Compound; Space group; Theory; Remark; E_form [eV/atom]; measured
CaTlSeBr; No. 160; LDA; -; -1.52; -
Y2NaAgS4; No. 6; PBEsol; -; -1.59; -
ordered Cd0.25Zn0.75Se0.5Te0.5; No. 8; r2SCAN; -; -0.67; -
Pd7Ir; No. 225; MACE-MPA-0 (machine-learned potential); -; 0.07; -
Zn8Sn3GeO16; Cm; HSE06; -; -1.48; -
W2P3; No. 187; r2SCAN+SOC; -; -0.38; -
Lu2ZrInO; No. 123; HSE06; doubtful: it includes the strain energy of another functional's geometry; -1.27; -
ordered WGe0.5Si1.5; No. 8; TM; doubtful: it includes the strain energy of another functional's geometry; -0.41; -
BaHgO2; No. 194; r2SCAN+D3(BJ)-ATM; -; -1.80; -
Sr2TlInCl6; R3; r2SCAN; -; -2.10; -
AgHg2I5; No. 1; PBEsol; -; -0.44; -
hexagonal dipalladium silicide; -; r2SCAN+rVV10; -; -0.70; formation enthalpy -240.2 kJ/mol, or -0.8297 eV/atom
beta-hafnium chloronitride; -; HSE06; -; -1.99; -
Ga3SeS2; P-1; r2SCAN+D3(BJ); -; -0.78; -
Nb5WC3N3; No. 156; HSE06; -; -0.81; -
Ru3Pt; No. 221; PBEsol; -; 0.06; -
Ni3RhZr8; No. 89; HSE06; -; -0.38; -
AlHfZn4; P6/mmm; r2SCAN+D3(BJ)-ATM; -; -0.19; -
trititanium tetranitride (Ti3N4); No. 62; r2SCAN; doubtful: two programs disagree under PBEsol; -1.59; -
Sr2Si2AsP3; C2; r2SCAN; -; -0.81; -
La3N2S; No. 164; HSE06; -; -1.73; -
ordered YSi0.75Ge0.25; No. 8; revTPSS; doubtful: it includes the strain energy of another functional's geometry; -0.99; -
Co9Al2Ga; No. 71; r2SCAN; -; -0.20; -
Sn3Ge2; R3m; PBEsol+D3; doubtful: it includes the strain energy of another functional's geometry; 0.04; -
LaAgGa6; No. 123; HSE06; -; -0.38; -
Ni5Sn; No. 65; r2SCAN; -; -0.04; -
CdIn2SiAs4; No. 121; LDA; -; -0.15; -
Pd5InSe; No. 123; vdW-DF3-opt1; doubtful: it includes the strain energy of another functional's geometry; -0.36; -
WTiSi3C5; No. 156; r2SCAN; -; -0.04; -
CuGeF6; No. 2; SevenNet-0 (machine-learned potential); -; -2.03; -
BaAl2Ge2O8; P-3; SCAN; doubtful: it includes the strain energy of another functional's geometry; -2.71; -
zinc metasilicate (ZnSiO3); No. 161; RPA@r2SCAN; -; -2.35; ZnSiO3 (phase not stated): formation enthalpy -1260 kJ/mol, or -2.612 eV/atom (298 K)